Calculated properties

Compound & Symmetry & Case & Theory & Work function [eV] \\
\hline
trigonal ZrHf2C3 & P-3m1, #164 & (10-10) slab, 5.7 Å thick film & optB88-vdW & 4.3 \\